DFT results

Q: What does HSE06 on r2SCAN geometries give for an In atom (bonded to 6 O; to 5 O without the defect; 2.87 Å from the defect) at interstitial H (charge -1; as a hydroxyl; nearest metals Ga at 2.5 Å, Zn at 2.6 Å, Zn at 2.7 Å, In at 2.7 Å and Zn at 2.8 Å) in amorphous InGaZnO4 (cooled at 270 K/ps) (remark: such values missed their lab check, which had only other elements; a learned potential made the glass; it may ionize in a larger cell; metals trap two of the electrons, and in HSE06 such forms are almost never as stable as charge +1; includes a lasting rearrangement of the glass)?
A: The QCC C_Q for In-115 is 281 MHz.